Simulation summary

We ran r2SCAN+rVV10//rev-vdW-DF2 on the reaction AlH(CH3)2Cl* → AlH(CH3)Cl* + CH3* on Al/Cu-terminated η2-CuAl(001) (axes b < c < a) (remark: this method puts whole depositions too far uphill) and found that its energy of reaction with all species adsorbed separately is -0.42 eV. We ran HSE06 on Bi at a substitutional site in diamond cubic Si (space group Fd-3m, #227) (spin-1/2 center with charge 0 and near-T_d symmetry) (remark: the cell is far too small for this state) and found that its spin population summed over all Bi atoms is 0.01 electrons and its spin population summed over all Si atoms is 0.99 electrons. We ran transition-state theory on rev-vdW-DF2//r2SCAN+rVV10 on the reaction Cl* + H* → HCl(g) (recombinative desorption) at two top atoms that face each other across a trough (In-Cl and P-H) on otherwise clean InP(110) surface (1.47 nm² surface cell) (remark: r2SCAN+rVV10 missed its lab check on barriers; the products lie above the transition state; the saddle may be that of another motion) and found that its log₁₀ of the first-order rate constant for barrier crossing at 400 °C, in s⁻¹ is 6.7, its log₁₀ of the first-order rate constant for barrier crossing at 550 °C, in s⁻¹ is 8.0 and its log₁₀ of the first-order rate constant for barrier crossing at 700 °C, in s⁻¹ is 8.9. When F on O's site next to Hf on Zr's site in monoclinic ZrO2 (space group P21/c) (charge 0, spin 1/2, on the O site with 3 Zr at a mean 2.09 Å, about C1 symmetry, nucleus: Zr with 6 O at 2.12 to 2.26 Å and 1 F at 2.23 Å, with the most spin) is calculated with r2SCAN on HSE06 geometries (remark: hardly checked against measurements for such a metal; the orbital term is left out, and may be large; the isotropic part lacks core polarization; in a test radical the isotropic part was over 25% off the all-electron value), the Zr-91 spin-dipolar hyperfine constant A_dip (A∥ = A_iso + 2A_dip) is -9.78 MHz. When Si_db (back-bonded to two Si and one O) in the vicinity of the interface of HfO₂/SiO₂ on a Si(001) substrate (model no. 2) (0.5 Å into the Si from interface 4, the lower (001) face of Si against SiO2, total charge -1, reaction: Si-H → H in one of that atom's back bonds) is calculated with r2SCAN (remark: one path at one site in one model; a carrier stays in the bands, so the reacting atoms have another charge; only H's modes are counted; the same calculation in HSE06 missed its lab check), the zero-point energy correction to the forward activation energy, with hydrogen is -0.058 eV, the ΔZPE of the forward barrier for D is -0.041 eV, the ΔE_ZPE,rev (H) is -0.034 eV, the change in reverse barrier height due to zero-point energy, D case is -0.024 eV, the ΔE_ZPE (reaction, H) is -0.024 eV and the reaction ZPE change, products minus reactants, with D is -0.017 eV. When the Cu_Mo-B_i pair in Mo (space group Im-3m, #229) (separated by 2.05 Å, 2 host atoms adjacent to both, 4 Mo around B, 108-site supercell) is calculated with PBEsol on rescaled r2SCAN geometries (remark: not checked against measurements; the interaction reaches far, so further shells and periodic images may matter), the binding energy (positive for attraction) is -0.029 eV. We ran HSE06 on r2SCAN geometries on a Zn atom (bonded to 5 O; 3.23 Å from the defect) at an O vacancy (charge 0; the missing O was bonded to 1 In, 1 Ga and 1 Zn; nearest metals Ga at 1.6 Å, Zn at 1.8 Å, In at 2.5 Å, Zn at 3.2 Å and Ga at 3.3 Å) in amorphous multicomponent oxide with In, Ga and Zn cations in a mole ratio of 1:2:1 (remark: such values missed their lab check; a learned potential made the glass) and found that its ⁶⁷Zn NQCC (C_Q) is 21.7 MHz. When one nitrogen atom introduced into the amorphous Mo₂C structure (not ZPE-corrected, mean across cells) is calculated with PBEsol on rescaled r2SCAN geometries (remark: not checked against measurements; a most stable site has a host atom moved to another place, and a lower one may have been missed; a cell of the glass isn't fully settled; a learned potential made the glass), the solution energy E_sol at the lowest-energy site (per atom, referenced to N₂ gas) is -1.48 eV. When Mn replacing Sn in rutile SnO₂ (charge 0, spin 3/2, about D2h symmetry, nucleus: Mn with 6 O at 1.94 to 1.96 Å, part of the defect and with the most spin) is calculated with r2SCAN on HSE06 geometries (remark: transition-metal guests' couplings missed their lab check; the orbital term is left out, and may be large), the ⁵⁵Mn isotropic hyperfine coupling constant is -112 MHz and the ⁵⁵Mn dipolar HFC constant (A∥ − A_iso)/2 is 4.42 MHz. When an extra Ir atom in OSG (SiCOH) with a methyl group on every Si (q = 0, mean over supercells) is calculated with PBEsol on r2SCAN geometries (remark: not checked against measurements; the glass is a bond-switching model; a saddle is unconfirmed), the activation barrier for moving 10 Å from the ground-state site is 2.25 eV. We ran PBEsol on the band of the Ge-H stretch of GeH bonded to three Ge (5 modes per cell) at the reacting site before the step Ge-H* + MoO2Cl2 → Ge-MoO2Cl* + HCl on Ge(111), with one H on each top Ge atom (1.2 nm² cell) and found that its bond length averaged over the stretching bonds is 1.553 angstrom. We ran PBEsol ΔSCF on r2SCAN+rVV10 geometries on a surface N atom (bonded to 2 H and Si, and to Ti of the adsorbate; donating an H bond to Cl, donating an H bond to N; level with the adsorbate-free surface's top heavy atom) beside the adsorbed product of the step Hf-N-H* + TiCl4 → Hf-N-TiCl3* + HCl (earlier: HfCl4 binds at N-H and loses Cl as HCl, then NH3 replaces the grafted group's Cl with NH2, releasing HCl (three times)) on β-Si₃N₄ (0001) facet functionalized with NH₂ at 6.0/nm² and NH at 6.0/nm² (surface coverage 0.67 nm⁻²) (remark: its lab check passed, but had no case like this; the product may have lower forms) and found that its E_B(N 1s) (adsorbate-free surface E_vac = 0, calibrated to one experimental line) is 401.67 eV and its ΔE_B(N 1s) relative to the substrate line is 1.12 eV. When the reaction Rh(MeCp)(chd)* → Rh(cyclo[C(CH2)CHCHCHCH])(chd)* + H* on Rh(111) precovered with 1.3 (MeCp) per nm² (1.57 nm² cell, chd: 1,3-cyclohexadiene) is calculated with rev-vdW-DF2, the TS C···H distance (bond cleavage) is 1.44 angstrom, the transition-state imaginary-mode wavenumber with immobile slab atoms, sign dropped is 842 cm^-1, the net Bader charge of the adsorbate at the transition state is 0.01 e and the zero-point energy contribution to the forward activation barrier is -0.16 eV. We ran rev-vdW-DF2 on the band of the antisymmetric C-H stretch of CH3 bonded to C (mixed with the symmetric C-H stretch of CH2 bonded to C and Ir; 2 modes per cell) at the reacting site before the step Et* + H* → C2H6 (earlier: C2H6 dissociates at a bond to H) on bare Ir(111) (1.0 nm² cell) and found that its bond length averaged over the stretching bonds is 1.108 angstrom. We ran PBEsol on the band of the O-H stretch of weakly hydrogen-bonded OH bonded to Si (the lower in wavenumber of 2 such; one mode per cell) at the reacting site before the step O-H* + Hf(OEt)4 → O-Hf(OEt)3* + EtOH on hydroxylated (101) face of α-cristobalite SiO₂ with 4.9 OH nm⁻² present as single silanols (cell area 1.6 nm²) (remark: such values missed their lab check in r2SCAN+rVV10) and found that its harmonic normal-mode frequency is 3493 cm^-1. We ran LAK ΔSCF on r2SCAN geometries on a Ga atom (neighbours O at 1.83, 1.86, 1.86 and 1.89 Å; nearest metal Ga at 3.16 Å; 3.61 Å from the defect) at interstitial H (charge +1; as a hydroxyl; nearest metals Ga at 2.5 Å, In at 2.7 Å, In at 2.7 Å, Ga at 2.8 Å and In at 3.1 Å) in indium gallium oxide (amorphous, 1 In per 1 Ga) (remark: not checked against measurements; a learned potential made the glass; without the cell's charged background, about 0.2 eV higher per unit of positive charge) and found that its Ga 2p binding energy relative to the average for gallium in the defect-free film is 0.22 eV. We ran HSE06 on Ba replacing Al in AlInP₂ (space group P-4m2, #115) and found that its nearest-neighbor Ba-P distance (charge state +2) is 3.00 angstrom, its Δr(Ba) from the lattice site, q = +2 is 0.84 angstrom, its nearest-neighbor Ba-P distance (charge state 0) is 2.88 angstrom, its Δr(Ba) from the lattice site, q = 0 is 0.64 angstrom, its nearest-neighbor Ba-P distance (charge state -1) is 2.93 angstrom and its Δr(Ba) from the lattice site, q = -1 is 0.59 angstrom. We ran RPBE//rev-vdW-DF2 on Al(CH3)2Cl adsorbed on Al-terminated θ-CuAl2(001) precovered with 3.8 (Cp) per nm² (surface cell area 1.83 nm²) (remark: the same calculation in rev-vdW-DF2 missed its lab check on clean surfaces; the surface itself rearranges; an adsorbed state may be short-lived; the search may have missed a lower arrangement of the layer; the clean surface's cell may differ in width; it binds differently on the clean surface) and found that its coverage-induced change in adsorption energy from the clean surface (positive if weaker) is 0.50 eV. We ran r2SCAN+rVV10 on a 6-atom Sb cluster on bare RuAl(110) (lowest form found, unreacted with the surface) (remark: this method missed its lab check; the program warned about an electronic state; the slab's magnetism may be an artefact) and found that its energy gain per atom on clustering of isolated adatoms (positive if clustering is favorable) is 0.05 eV, its dissociation energy for loss of one atom as an isolated adatom is -0.01 eV, its E_b/n relative to isolated gas-phase atoms (positive = bound) is 4.39 eV, its splitting energy into 4-atom + 2-atom adsorbed clusters is 0.18 eV and its splitting energy into 3-atom + 3-atom adsorbed clusters is 0.28 eV. We ran HSE06-D3(BJ) on r2SCAN+rVV10 geometries on a two-layer WSSe stack with atomic planes S, W, Se, Se, W, S from bottom to top, under interlayer sliding from AbA BcB into AbA CaC stacking (ε_xx = ε_yy = +2%, atomic planes listed from the bottom, A/B/C for anions and a/b/c for cations) (remark: not checked against measurements) and found that its change in the potential step ΔV = V(vacuum above) − V(vacuum below) is 80.1 mV and its 2D ferroelectric polarization (half the magnitude of the out-of-plane dipole change per area on switching) is 0.355 pC/m. When a surface O atom (bonded to H and 2 Al, and to Al of the adsorbate; level with the adsorbate-free surface's top heavy atom; one of 2 alike) beside the adsorbed product of the step O-H* + AlMe2(OiPr) → O-AlMe(OiPr)* + CH4 on hydroxylated α-Al2O3(0001), with 15.3 bridging OH per nm² (coverage 0.73 per nm²) is calculated with r2SCAN on r2SCAN+rVV10 geometries (remark: the product may have lower forms), the Bader charge on O in the ground state is -1.49 e and the Bader atomic charge q(O) in the core-hole final state, hole charge counted is -0.99 e. When the dissociation of adsorbed SiH₃Cl into adsorbed SiH₃ and Cl on the Si-terminated C54-TiSi₂(111) surface precovered with 4.4 CH₃CH(CH₃)O/nm² (surface cell area 1.36 nm²) is calculated with harmonic transition-state theory on optB88-vdW//rev-vdW-DF2 (remark: the same calculation in rev-vdW-DF2 missed its lab check on clean surfaces' barriers; the layer has a lower arrangement that the search missed; the saddle has no imaginary mode on a rigid slab; the surface itself rearranges; counts from the reactant's rearranged layer; the top may be too high, as its layer is in a higher form than the reactant's; the search may have missed a lower arrangement of the layer; further bonds break past the saddle), the common logarithm of the reaction probability per surface collision from the gas phase at 300 °C, layer blocking not included is -10.6. We ran r2SCAN+rVV10 on an N atom (in C6H18N3Sn; bonded to 2 C and Sn) of reacted Sn(NMe2)4 (split into C6H18N3Sn (on Al) and C2H6N (on Al)) on clean Al(111) (surface coverage 0.91 nm⁻²) (remark: other products may be lower) and found that its N-C bond distance is 1.44 angstrom, its N-Sn bond distance is 2.06 angstrom and its Δz above the uppermost heavy atom of the adsorbate-free surface is 4.4 angstrom. When the gas-phase ligand-exchange reaction ScBr₃ + GeH₄ → ScHBr₂ + GeH₃Br is calculated with PW6B95-D3(BJ)//ωB97X-D3(BJ) (remark: not checked against measurements), the enthalpy change from reactants to products at 298 K is 149.4 kJ mol⁻¹.